{"compound": "SrCu2O2", "space_group": "#141", "system": "+2.25% strain applied along the [110] axis", "method": "rigid-ion Morse (force field)", "remark": "doubtful: it relaxed to a cell whose proportions differ from the given one's by over 8%", "E_strained − E_unstrained [meV atom⁻¹]": 0.978, "uniaxial normal stress (compression negative) [GPa]": 1.026}
{"compound": "ordered GaAs0.4Sb0.6", "space_group": "#119", "system": "+2.4% strain applied along the [110] axis", "method": "MACE-MPA-0+D3(BJ) (machine-learned potential)", "E_strained − E_unstrained [meV atom⁻¹]": 2.000, "uniaxial normal stress (compression negative) [GPa]": 1.051}
{"compound": "Cd6S2SeTe3", "space_group": "P3m1", "system": "-1.6% biaxial strain in the (10-10) plane", "method": "r²SCAN", "E_strained − E_unstrained [meV atom⁻¹]": 3.753, "average in-plane stress (σxx + σyy)/2 (tensile > 0) [GPa]": -1.102}
{"compound": "Pb3CdSSe3", "space_group": "#99", "system": "biaxially strained by -0.5% in the (001) plane", "method": "GGA-PBEsol", "E_strained − E_unstrained [meV atom⁻¹]": 0.696, "average in-plane stress (σxx + σyy)/2 (tensile > 0) [GPa]": -0.750}